Calculated properties

formula; space group; system; theory; bulk modulus [GPa]
Co2 Mg3 Y4; #10; -; SevenNet-0 (machine-learned potential); 49
Li1 Mg1 Pb1 Pt1; #216; -; PBEsol; 81
Co3Cu2Pd2Ni; P-4m2; -; MACE-MPA-0 (machine-learned potential); 156
AlGeS3; P-31m; -; rev-vdW-DF2; 39
Ag2 Al1 Ga4 In1 La2; #25; -; HSE06; 75
CaS2 (calcium disulphide); #33; -; vdW-DF-C09; 54
La2AgSb2O; C2/m; -; SevenNet-0 (machine-learned potential); 51
CoCu6Al; P4/mmm; -; EAM (force field); 94
Co2 Ga1 Mn1; #123; initialized in form 1 of P4/mmm; PBEsol; 212
Pb2 S3 Se1; #65; -; PET-MAD-S 1.6 (machine-learned potential); 50
Al1 W1 Zr2; #123; -; PBEsol; 137
Ag1 Co3 Cu2 Sb6; #148; -; PET-OMat-S (machine-learned potential); 92